{"formula": "bcc Li(110)/ε-Cu15Si4(110) stack", "xc": "r2SCAN+rVV10", "work of separation per unit area [J/m²]": 2.19, "shortest nearest-neighbour distance across the interface [Å]": 2.41, "contact potential Vc [eV]": -1.07}
{"formula": "orthorhombic AuSn4(110)/monoclinic HgCdO2(100) stack", "xc": "r2SCAN+rVV10", "shortest nearest-neighbour distance across the interface [Å]": 2.16, "interfacial dipole energy [eV]": -0.177}
{"formula": "cubic TlBr(110)/α-SrTa2O6(100) stack", "xc": "r2SCAN+rVV10", "work of separation per unit area [J/m²]": 0.825, "shortest nearest-neighbour distance across the interface [Å]": 2.54, "interfacial dipole energy [eV]": -0.0189}
{"formula": "In0.625Ga0.375As/In0.25Al0.75As on InP(001)", "xc": "HSE06+SOC", "CBO (In0.25Al0.75As − In0.625Ga0.375As) [eV]": 0.881, "VBO (In0.625Ga0.375As − In0.25Al0.75As) [eV]": 0.337, "calculated Eg(In0.625Ga0.375As) [eV]": 0.536, "calculated Eg(In0.25Al0.75As) [eV]": 1.75}
{"formula": "(01-12)-oriented CaGa2Sb2O7 surface", "sg": "R32", "xc": "r2SCAN", "remark": "perhaps lowered by a distortion", "γ_surf [J/m²]": 0.72}
{"formula": "MgZrO3", "sg": "R-3", "case": "(01-15) surface", "xc": "r2SCAN", "γ_surf [J/m²]": 1.27}
{"formula": "rhombohedral LaCuO3(01-12)/ilmenite-type CaSnO3(10-14) stack", "xc": "r2SCAN+rVV10", "remark": "this method failed a lab check: work of separation", "work of separation per unit area [J/m²]": 1.44}
{"formula": "monoclinic Sb2AsS2(20-1)/cubic InP(100) stack", "xc": "r2SCAN+rVV10", "work of separation per unit area [J/m²]": 0.650, "shortest nearest-neighbour distance across the interface [Å]": 2.55, "interfacial dipole energy [eV]": -0.252}
{"formula": "tetragonal Ta2Ni(101)/cubic HfO2(110) stack", "xc": "r2SCAN+rVV10", "remark": "this method failed a lab check: work of separation", "work of separation per unit area [J/m²]": 2.55}
{"formula": "cubic TaN(100)/β-W(100) stack", "xc": "r2SCAN+rVV10", "work of separation per unit area [J/m²]": 4.09, "shortest nearest-neighbour distance across the interface [Å]": 2.14, "contact potential Vc [eV]": -2.29}
{"formula": "tetragonal Sn(100)/cubic InP(110)", "experiment": "Sn on InP: Schottky barrier for electrons 0.35 eV (single crystal, (110) face, n-type, clean UHV-cleaved surface, I-V)", "xc": "r2SCAN+rVV10 with HSE06 band edges", "remark": "this method failed a lab check: a barrier's change between two metals on one substrate", "φBn [eV]": 0.443, "φBp [eV]": 0.939}
{"formula": "AlP(001) covered by ZrGe2", "xc": "r2SCAN with HSE06 band edges", "remark": "this method failed a lab check: a barrier's change between two contacts on one III–V crystal; this method failed a lab check: a barrier's change between two nitrides or other such compounds on Si or Ge", "φBn [eV]": 0.726, "φBp [eV]": 1.53}
{"formula": "P42/nmc HfO2(001) on P-43m Cu3TaSe4(100)", "xc": "r2SCAN+rVV10 with HSE06 band edges", "VBO (HfO2 − Cu3TaSe4) [eV]": -4.23}
{"formula": "SiC(110) [F-43m]/trigonal Ge2Sb2Te5(0001) stack", "xc": "r2SCAN+rVV10", "work of separation per unit area [J/m²]": 0.979, "shortest nearest-neighbour distance across the interface [Å]": 2.13, "interfacial dipole energy [eV]": 0.608}
{"formula": "CrB-type TaB(010)/half-Heusler LiAlSi(110)", "xc": "r2SCAN+rVV10 with HSE06 band edges", "remark": "this method failed a lab check: a barrier's change between two metals on one substrate", "φBn [eV]": 0.329, "φBp [eV]": 0.135}
{"formula": "rhombohedral Ni3S2(01-12)/tetragonal Li2CN2(101) stack", "xc": "r2SCAN+rVV10", "remark": "this method failed a lab check: work of separation", "work of separation per unit area [J/m²]": 0.603}
{"formula": "AlAs/GaP interface, strained to AlP (001)", "xc": "HSE06+SOC", "CBO (GaP − AlAs) [eV]": 0.416, "VBO (AlAs − GaP) [eV]": 0.0675, "calculated Eg(AlAs) [eV]": 1.67, "calculated Eg(GaP) [eV]": 2.15}
{"formula": "hexagonal AlN(0001)A/rhombohedral Ca2Pt3O8(0001) junction", "xc": "r2SCAN+rVV10 with HSE06 band edges", "VBO (AlN − Ca2Pt3O8) [eV]": 0.458, "CBO (AlN − Ca2Pt3O8) [eV]": 3.14}
{"formula": "P-3m1 CaMg2Bi2(0001) on C2/m As2Te3(001)", "xc": "r2SCAN+rVV10 with HSE06 band edges", "VBO (CaMg2Bi2 − As2Te3) [eV]": 0.997, "CBO (CaMg2Bi2 − As2Te3) [eV]": 0.902}
{"formula": "hexagonal MoS2(0001)/orthorhombic K2PtS2(011) stack", "xc": "r2SCAN+rVV10", "work of separation per unit area [J/m²]": 0.403, "shortest nearest-neighbour distance across the interface [Å]": 3.21, "interfacial dipole energy [eV]": 1.52}
{"formula": "AlOCl/CdI2 heterobilayer", "xc": "r2SCAN+rVV10 with HSE06 band edges", "CBO (AlOCl − CdI2) [eV]": 2.13}
{"formula": "hexagonal Pd2Si(10-10)/orthorhombic InPO4(010)", "xc": "r2SCAN+rVV10 with HSE06 band edges", "remark": "this method failed a lab check: a barrier's change between two metals on one substrate", "φBn [eV]": 1.14, "φBp [eV]": 3.39}
{"formula": "Ge(111) covered by Hf5Si3", "xc": "r2SCAN", "interfacial energy [J/m²]": 0.528}
{"formula": "orthorhombic InI(010)/wurtz-stannite AgCd2GaS4(100) stack", "xc": "r2SCAN+rVV10", "work of separation per unit area [J/m²]": 0.409, "shortest nearest-neighbour distance across the interface [Å]": 2.78, "interfacial dipole energy [eV]": -0.522}